{"compound": "a Si dangling bond (backed by three N) with Al in place of the Si near the interface of SiO2 on Si3N4", "system": "2.0 Å into the amorphous Si3N4 from interface 1", "method": "HISS", "remark": "one site in one model; a hybrid's energy for a metal is a doubtful reference; not checked against measurements", "passivation reaction energy (negative if exothermic) exchanging atoms with fcc Al and Si (Fermi level at mid-gap of amorphous Si3N4) [eV]": -0.88}